{"formula": "Na2TaNbO6", "sg": "Pmm2", "xc": "DFT (PBE)", "ΔH_f [eV per atom]": -2.59}
{"formula": "Bi5AsSe3Te3", "sg": "P3m1", "xc": "PBE+D3(BJ)", "ΔH_f [eV per atom]": -0.19}